Relaxed structures from a DFT study of Ge on Ga's site at the perfect screw dislocation in GaAs (F-43m)

They can include metastable forms and reference structures, such as a clean host or a free molecule. Learned potentials proposed many of the starting structures, and made any amorphous part.

The defect in the dipole's cell (As288Ga287Ge, charge -1), relaxed in r2SCAN:
576
Lattice="21.2493 -19.6576 2.0034 20.655 19.6576 -2.0062 0 0 16.0337" pbc="T T T"
Ga 30.108 10.237 -0.964
As 13.842 9.349 -0.75
Ga 13.84 6.896 -0.68
As 27.774 9.482 -0.748
As 25.46 6.192 -0.562
Ga 16.158 10.179 -0.599
Ga 23.127 10.262 -0.564
As 16.156 12.632 -0.559
Ga 25.432 13.561 -0.587
As 18.513 6.123 -0.505
Ga 20.824 6.965 -0.487
As 20.814 9.42 -0.527
As 23.118 12.719 -0.502
Ga 18.464 13.476 -0.471
Ga 18.542 3.671 -0.362
As 18.442 15.928 -0.319
Ga 20.738 16.784 -0.29
Ga 40.729 0.398 0.034
As 20.655 19.233 -0.017
Ga 5.791 0.486 0.117
Ge 29.974 0.604 0.21
Ga 14.124 -2.953 0.381
As 5.688 2.926 0.388
Ga 28.029 -2.84 0.468
Ga 35.977 3.601 0.451
As 33.665 2.734 0.63
Ga 8.003 3.702 0.619
As 11.855 -3.879 0.695
As 8.01 6.167 0.73
As 30.405 -6.957 0.821
Ga 11.813 -6.295 0.777
Ga 31.291 6.948 0.917
As 10.336 9.409 0.976
As 31.292 9.409 0.988
As 9.462 -6.965 1.125
Ga 10.33 6.949 1.058
Ga 32.729 -6.19 1.157
As 32.736 -3.737 1.184
As 28.939 6.26 1.213
Ga 12.666 10.191 1.207
As 12.727 2.788 1.328
Ga 28.931 3.84 1.305
Ga 26.617 10.284 1.302
As 15.018 6.094 1.37
As 17.326 9.379 1.425
As 24.298 9.457 1.425
As 26.618 12.746 1.37
Ga 14.978 13.457 1.428
Ga 7.042 -2.765 1.532
Ga 15.031 3.637 1.517
As 21.992 6.157 1.527
Ga 17.334 6.925 1.474
Ga 24.303 7.001 1.454
Ga 19.638 10.219 1.476
As 19.627 12.673 1.529
Ga 21.935 13.516 1.526
As 4.742 -3.637 1.591
Ga 35.04 -2.932 1.571
As 26.649 2.911 1.569
As 10.712 -0.566 1.661
As 19.713 2.851 1.68
Ga 22.016 3.701 1.667
As 21.901 15.968 1.686
Ga 12.946 0.372 1.916
Ga 26.608 0.445 1.892
As 17.503 -0.453 2.023
As 34.893 -0.502 1.962
As 24.341 -0.397 1.964
Ga 2.277 0.439 2.012
Ga 19.797 0.404 1.971
Ga 37.207 0.355 2.02
As 6.96 -0.33 2.1
As 20.003 -16.809 2.305
Ga 22.304 -15.955 2.314
As 22.202 -3.69 2.28
Ga 17.572 -2.904 2.272
Ga 24.508 -2.837 2.319
As 22.28 -13.5 2.448
As 19.924 -6.988 2.439
Ga 22.235 -6.143 2.44
As 15.271 -3.752 2.403
As 37.155 2.799 2.408
Ga 4.531 3.735 2.409
Ga 17.621 -12.748 2.499
Ga 24.591 -12.662 2.517
As 17.619 -10.288 2.547
As 24.589 -10.206 2.543
Ga 19.932 -9.445 2.492
Ga 15.281 -6.207 2.54
As 15.306 -13.589 2.602
As 26.905 -6.912 2.592
As 29.268 -3.65 2.564
Ga 10.613 -2.911 2.615
Ga 26.902 -9.362 2.67
As 9.175 3.017 2.72
Ga 12.967 -9.48 2.766
As 12.97 -7.029 2.776
Ga 29.234 -6.103 2.763
Ga 30.057 0.602 2.814
Ga 32.478 3.628 2.772
As 32.476 6.097 2.85
Ga 30.115 10.242 3.047
Ga 31.594 -2.875 3.147
Ga 9.077 0.612 3.069
As 11.524 6.114 3.131
As 33.913 -7.017 3.197
Ga 8.291 -6.098 3.194
As 30.126 2.996 3.228
Ga 11.524 3.648 3.226
Ga 13.842 6.925 3.331
Ga 27.789 7 3.286
As 13.833 9.384 3.26
As 27.787 9.459 3.274
As 8.317 -3.627 3.366
As 25.471 6.186 3.449
Ga 16.153 10.196 3.41
Ga 23.123 10.255 3.445
As 16.144 12.65 3.447
Ga 25.427 13.553 3.413
As 18.505 6.113 3.501
Ga 20.817 6.959 3.52
As 20.81 9.414 3.479
As 23.115 12.711 3.503
Ga 18.454 13.488 3.539
As 36.212 -3.752 3.576
As 16.219 2.812 3.581
Ga 18.531 3.658 3.647
Ga 25.494 3.73 3.572
Ga 38.51 -2.906 3.699
Ga 3.544 -2.831 3.653
As 23.19 2.886 3.687
As 18.423 15.941 3.69
Ga 20.722 16.792 3.722
As 27.927 -0.32 3.837
As 38.437 -0.458 3.972
As 3.386 -0.392 3.997
As 20.973 -0.423 3.993
Ga 16.264 0.373 3.964
Ga 23.257 0.436 3.966
Ga 40.728 0.398 4.017
As 20.634 19.241 4.003
As 31.533 -0.68 4.107
As 13.936 -0.482 4.067
Ga 33.752 0.276 4.09
Ga 5.652 0.443 4.079
As 23.478 -16.769 4.294
Ga 18.809 -16.007 4.341
As 18.741 -3.727 4.289
Ga 21.043 -2.873 4.257
Ga 18.763 -6.181 4.438
As 25.721 -3.628 4.374
Ga 14.079 -2.926 4.388
Ga 28.042 -2.756 4.423
As 5.709 2.912 4.396
As 18.794 -13.548 4.482
As 25.762 -13.469 4.527
Ga 21.107 -12.7 4.461
As 21.104 -10.241 4.499
Ga 23.42 -9.396 4.531
As 16.454 -7.023 4.529
As 23.416 -6.938 4.468
Ga 35.942 3.599 4.479
Ga 16.456 -9.479 4.569
Ga 25.734 -6.087 4.553
Ga 14.143 -12.769 4.656
Ga 28.076 -12.644 4.695
As 14.145 -10.315 4.719
As 28.08 -10.192 4.697
As 11.746 -3.663 4.68
As 33.642 2.73 4.671
Ga 7.997 3.84 4.678
As 30.418 -6.945 4.834
Ga 11.761 -6.149 4.777
As 7.989 6.262 4.752
Ga 30.406 -9.398 4.925
Ga 31.29 6.925 4.927
As 10.34 9.426 4.982
As 31.29 9.391 4.994
As 9.453 -6.949 5.141
Ga 10.334 6.969 5.062
Ga 32.761 -6.212 5.187
As 32.764 -3.796 5.212
As 28.972 6.135 5.239
Ga 12.665 10.207 5.238
Ga 26.607 10.288 5.301
As 12.72 2.737 5.365
Ga 28.98 3.656 5.377
As 15.013 6.077 5.373
As 17.325 9.377 5.426
As 24.295 9.448 5.431
As 26.603 12.741 5.377
Ga 7.061 -2.807 5.505
Ga 15.028 3.612 5.532
As 21.989 6.155 5.531
Ga 17.329 6.919 5.48
Ga 24.301 6.991 5.461
Ga 19.638 10.219 5.481
As 19.631 12.676 5.53
Ga 14.98 13.46 5.451
Ga 21.941 13.522 5.53
As 4.747 -3.652 5.589
Ga 35.041 -2.931 5.591
As 26.651 2.914 5.587
Ga 9.04 0.56 5.674
As 19.713 2.85 5.681
Ga 22.017 3.701 5.667
As 21.912 15.978 5.685
Ga 19.785 0.4 5.939
Ga 26.786 0.473 5.858
As 17.501 -0.462 5.965
As 35.043 -0.499 6.008
As 6.832 -0.386 6.029
As 24.464 -0.38 5.983
Ga 37.298 0.351 6.03
Ga 12.85 0.331 6.13
Ga 2.272 0.441 6.055
As 19.998 -16.811 6.308
Ga 22.3 -15.96 6.316
As 22.219 -3.681 6.293
Ga 17.564 -2.91 6.264
Ga 24.528 -2.825 6.323
Ga 22.242 -6.137 6.45
As 15.264 -3.761 6.382
As 37.174 2.798 6.409
Ga 4.527 3.734 6.389
As 22.285 -13.503 6.453
Ga 17.616 -12.746 6.512
Ga 24.597 -12.657 6.525
As 24.594 -10.201 6.55
Ga 19.933 -9.441 6.504
As 19.929 -6.984 6.453
Ga 15.278 -6.216 6.534
As 15.303 -13.589 6.624
As 17.62 -10.285 6.56
As 26.916 -6.909 6.594
As 29.267 -3.6 6.566
Ga 12.961 -9.487 6.74
Ga 26.914 -9.367 6.672
As 12.96 -7.03 6.723
As 9.17 2.875 6.652
Ga 29.238 -6.06 6.759
Ga 10.611 -3.013 6.827
Ga 32.422 3.593 6.819
As 32.461 6.077 6.869
Ga 30.109 10.231 7.05
Ga 31.604 -2.839 7.142
As 10.696 -0.587 7.082
As 31.71 -0.428 7.093
As 11.508 6.108 7.131
As 33.911 -7 7.246
Ga 8.27 -6.107 7.212
Ga 11.48 3.646 7.199
Ga 27.782 7.009 7.248
Ga 13.84 6.9 7.333
As 13.843 9.353 7.259
As 27.779 9.46 7.261
As 8.274 -3.649 7.404
As 30.119 2.817 7.373
Ga 16.158 10.182 7.417
Ga 23.127 10.262 7.448
Ga 25.432 13.561 7.424
As 18.513 6.123 7.508
As 25.471 6.177 7.452
Ga 20.824 6.965 7.526
As 20.814 9.42 7.485
As 16.157 12.635 7.453
As 23.118 12.719 7.51
Ga 18.463 13.479 7.545
As 36.21 -3.75 7.6
As 16.243 2.815 7.594
Ga 25.492 3.72 7.6
Ga 38.505 -2.904 7.724
Ga 3.559 -2.822 7.653
As 23.181 2.886 7.69
Ga 18.542 3.671 7.651
As 18.441 15.932 7.693
Ga 20.737 16.787 7.726
Ga 23.237 0.434 7.93
As 38.435 -0.456 8.021
As 3.484 -0.378 8.009
As 20.938 -0.42 7.982
As 27.822 -0.378 7.981
Ga 16.429 0.38 7.963
Ga 40.716 0.4 8.045
As 20.655 19.236 7.993
As 14.188 -0.504 8.052
Ga 33.766 0.283 8.08
Ga 5.787 0.487 8.131
As 23.471 -16.765 8.304
Ga 18.815 -15.999 8.348
As 18.726 -3.72 8.293
Ga 21.03 -2.869 8.256
Ga 18.753 -6.176 8.444
As 25.704 -3.655 8.388
Ga 14.124 -2.954 8.396
As 5.687 2.927 8.402
As 18.803 -13.543 8.488
As 25.765 -13.467 8.537
Ga 21.112 -12.699 8.465
As 21.108 -10.243 8.505
Ga 23.421 -9.401 8.539
As 16.441 -7.016 8.538
As 23.414 -6.947 8.477
Ga 28.019 -2.801 8.457
Ga 30.048 0.485 8.499
Ga 35.973 3.616 8.473
Ga 16.445 -9.475 8.577
Ga 25.729 -6.106 8.557
Ga 8.002 3.702 8.634
Ga 14.123 -12.758 8.666
Ga 28.072 -12.621 8.737
As 14.124 -10.29 8.727
As 28.08 -10.172 8.722
As 11.854 -3.881 8.71
As 33.685 2.745 8.677
As 8.01 6.168 8.745
As 30.414 -6.925 8.836
Ga 11.812 -6.297 8.792
Ga 30.412 -9.389 8.935
Ga 31.29 6.951 8.926
As 10.339 9.409 8.988
As 31.293 9.412 9.005
As 9.461 -6.969 9.139
Ga 10.33 6.949 9.072
Ga 32.727 -6.128 9.206
As 28.941 6.259 9.24
Ga 12.671 10.181 9.221
As 32.718 -3.658 9.263
As 12.727 2.786 9.342
Ga 28.958 3.834 9.305
Ga 26.618 10.283 9.305
As 15.02 6.089 9.38
As 17.329 9.376 9.437
As 24.299 9.455 9.436
As 26.618 12.745 9.38
Ga 7.042 -2.765 9.546
Ga 15.032 3.633 9.53
As 21.993 6.156 9.538
Ga 17.335 6.922 9.487
Ga 24.305 6.999 9.461
Ga 19.641 10.217 9.49
As 19.631 12.671 9.541
Ga 14.991 13.444 9.451
Ga 21.938 13.516 9.54
As 4.742 -3.637 9.603
Ga 35.04 -2.931 9.615
As 26.666 2.909 9.598
As 10.712 -0.567 9.676
As 19.711 2.85 9.692
Ga 22.013 3.699 9.675
As 21.905 15.969 9.698
Ga 12.946 0.371 9.93
Ga 26.604 0.437 9.902
As 17.503 -0.453 10.034
As 34.982 -0.493 10.033
As 24.336 -0.396 9.993
Ga 2.277 0.441 10.025
Ga 19.797 0.403 9.977
As 6.958 -0.33 10.113
Ga 37.267 0.376 10.066
As 20.002 -16.806 10.316
Ga 22.303 -15.952 10.328
As 22.199 -3.69 10.295
Ga 17.573 -2.904 10.285
Ga 24.502 -2.836 10.325
As 15.271 -3.751 10.418
As 37.18 2.819 10.421
Ga 4.531 3.734 10.424
As 22.283 -13.497 10.463
Ga 17.626 -12.74 10.516
Ga 24.594 -12.658 10.532
Ga 19.935 -9.442 10.508
As 19.924 -6.986 10.455
Ga 22.235 -6.143 10.454
As 15.315 -13.576 10.621
As 17.622 -10.281 10.563
As 24.595 -10.2 10.559
As 26.914 -6.899 10.609
Ga 15.281 -6.205 10.556
As 29.268 -3.614 10.599
Ga 10.613 -2.912 10.63
Ga 26.909 -9.353 10.687
As 9.175 3.015 10.735
Ga 12.967 -9.477 10.78
As 12.971 -7.026 10.793
Ga 29.246 -6.081 10.781
Ga 32.489 3.653 10.77
As 32.476 6.116 10.869
Ga 29.968 0.649 11.008
Ga 9.076 0.611 11.083
As 11.524 6.109 11.145
Ga 30.114 10.25 11.06
As 33.927 -7.029 11.208
Ga 8.291 -6.098 11.207
Ga 11.524 3.644 11.241
Ga 31.579 -2.893 11.306
As 30.127 3.053 11.289
Ga 13.847 6.911 11.344
Ga 27.776 7.027 11.287
As 13.842 9.366 11.269
As 27.782 9.479 11.287
As 8.316 -3.627 11.381
Ga 16.16 10.183 11.426
Ga 25.429 13.552 11.426
As 18.505 6.112 11.516
As 25.465 6.194 11.462
Ga 20.817 6.958 11.532
As 20.811 9.413 11.493
Ga 23.124 10.255 11.457
As 16.157 12.636 11.465
As 23.116 12.71 11.517
As 36.234 -3.764 11.595
As 16.217 2.812 11.596
Ga 25.481 3.739 11.572
Ga 18.465 13.479 11.555
Ga 38.529 -2.909 11.722
Ga 3.547 -2.83 11.667
As 23.179 2.892 11.7
Ga 18.529 3.657 11.66
As 18.441 15.933 11.706
Ga 20.736 16.789 11.739
As 27.869 -0.331 11.914
As 38.482 -0.458 12.005
As 3.387 -0.392 12.011
As 20.954 -0.423 12.008
Ga 16.264 0.373 11.977
Ga 23.229 0.442 11.974
Ga 40.763 0.4 12.043
As 20.653 19.237 12.028
As 13.936 -0.481 12.082
Ga 5.653 0.442 12.093
Ga 33.896 0.356 12.11
As 23.478 -16.768 12.308
As 18.738 -3.726 12.305
Ga 21.038 -2.872 12.271
As 31.64 -0.56 12.289
Ga 18.83 -15.996 12.358
As 25.693 -3.637 12.393
Ga 14.08 -2.925 12.404
Ga 27.998 -2.768 12.444
As 5.708 2.91 12.412
As 18.804 -13.539 12.498
As 25.762 -13.47 12.543
Ga 21.114 -12.695 12.478
As 21.107 -10.238 12.514
Ga 23.421 -9.397 12.547
As 16.454 -7.019 12.546
As 23.412 -6.94 12.485
Ga 18.763 -6.179 12.454
Ga 35.991 3.629 12.487
Ga 16.459 -9.474 12.584
Ga 25.728 -6.095 12.568
Ga 14.147 -12.758 12.668
Ga 28.075 -12.648 12.711
As 14.147 -10.305 12.736
As 28.079 -10.196 12.714
As 11.746 -3.66 12.697
As 33.684 2.782 12.67
Ga 7.996 3.836 12.694
As 30.417 -6.96 12.849
Ga 11.761 -6.146 12.793
As 7.987 6.256 12.768
Ga 30.407 -9.415 12.94
Ga 31.283 6.946 12.932
As 10.342 9.411 12.998
As 31.289 9.407 13.01
Ga 10.334 6.957 13.078
As 9.453 -6.943 13.156
Ga 32.768 -6.276 13.2
Ga 12.675 10.171 13.248
As 32.802 -3.853 13.252
Ga 28.931 3.746 13.333
As 28.949 6.202 13.262
Ga 26.603 10.297 13.318
As 12.72 2.737 13.382
As 15.014 6.073 13.393
As 17.328 9.371 13.446
As 24.293 9.454 13.448
As 26.601 12.748 13.395
Ga 7.062 -2.807 13.521
As 21.985 6.159 13.548
Ga 17.331 6.914 13.498
Ga 24.295 6.998 13.473
Ga 19.642 10.215 13.499
As 19.636 12.671 13.55
Ga 14.99 13.44 13.464
Ga 21.946 13.518 13.548
As 4.749 -3.653 13.604
Ga 35.078 -2.96 13.61
As 26.629 2.939 13.597
Ga 15.029 3.61 13.55
Ga 9.04 0.559 13.69
As 19.707 2.851 13.698
Ga 22.009 3.706 13.682
As 21.917 15.974 13.705
Ga 26.697 0.497 13.857
As 17.494 -0.46 13.983
As 35.114 -0.514 14
As 6.832 -0.386 14.045
As 24.409 -0.377 14.003
Ga 19.775 0.402 13.957
Ga 12.852 0.332 14.147
Ga 2.286 0.439 14.076
Ga 37.365 0.367 14.058
As 20.012 -16.808 14.325
Ga 22.31 -15.958 14.335
As 22.208 -3.681 14.311
Ga 17.562 -2.908 14.282
Ga 24.511 -2.822 14.342
As 15.263 -3.759 14.4
As 37.193 2.807 14.424
Ga 4.529 3.731 14.408
As 22.288 -13.502 14.471
Ga 17.63 -12.735 14.527
Ga 24.598 -12.66 14.543
Ga 19.937 -9.437 14.52
As 19.928 -6.981 14.47
Ga 22.24 -6.137 14.467
As 15.316 -13.568 14.638
As 17.624 -10.277 14.577
As 24.59 -10.206 14.567
As 26.902 -6.925 14.612
Ga 15.278 -6.213 14.552
As 29.22 -3.654 14.58
Ga 26.909 -9.382 14.69
As 12.961 -7.025 14.741
As 9.17 2.873 14.669
Ga 12.962 -9.48 14.756
Ga 29.227 -6.114 14.782
Ga 10.611 -3.012 14.844
Ga 32.461 3.622 14.795
As 31.655 -0.563 14.913
As 32.452 6.094 14.876
Ga 31.556 -3.016 15.144
As 10.697 -0.586 15.1
As 33.929 -7.044 15.25
Ga 8.27 -6.104 15.23
Ga 11.48 3.645 15.218
As 11.508 6.106 15.15
As 30.097 2.921 15.322
Ga 27.763 7.039 15.274
As 8.274 -3.647 15.422
As 36.231 -3.768 15.617
As 16.242 2.817 15.615
Ga 25.473 3.738 15.611
Ga 38.524 -2.913 15.736
Ga 3.563 -2.825 15.672
As 23.17 2.892 15.707
As 27.767 -0.392 15.94
As 38.453 -0.468 16.049
As 3.49 -0.381 16.031
As 20.92 -0.42 16.004
Ga 33.811 0.32 15.951
Ga 16.429 0.381 15.985
Ga 23.21 0.441 15.957
As 14.187 -0.502 16.072
As 23.474 -16.767 16.324
As 18.723 -3.721 16.312
Ga 21.026 -2.869 16.278
Ga 18.836 -15.994 16.366
As 25.699 -3.645 16.402
As 18.808 -13.539 16.505
Ga 21.117 -12.697 16.483
As 21.109 -10.241 16.522
As 23.413 -6.943 16.494
Ga 18.752 -6.177 16.463
As 25.763 -13.471 16.556
Ga 16.445 -9.475 16.595
Ga 23.422 -9.399 16.557
As 16.44 -7.017 16.556
Ga 25.73 -6.105 16.577
Ga 14.128 -12.756 16.68
As 14.123 -10.289 16.744
As 28.075 -10.184 16.74
Ga 28.07 -12.63 16.755
Ga 30.41 -9.414 16.952
